DFT results

1. P63/mmc V2AlC(0001) on P212121 BaGeO3(001): r²SCAN+rVV10 (remark: this method failed a lab check: work of separation) work of separation 1.81 J/m²
2. CaZn$_2$P$_2$(0001) on a xenon(111) substrate, fit 2: r²SCAN+rVV10 work of separation 0.200 J/m², shortest distance across 3.50 Å, interface dipole 0.352 eV
3. 2L-GeS: r²SCAN+rVV10 work of separation 0.454 J/m², shear stiffness 42.4 GPa/nm, gap between the layers' outermost nuclei 2.64 Å
4. antimony telluride (0001) on a radium fluoride (111) substrate: r²SCAN+rVV10 work of separation 0.306 J/m², shortest distance across 3.54 Å, interface dipole 0.313 eV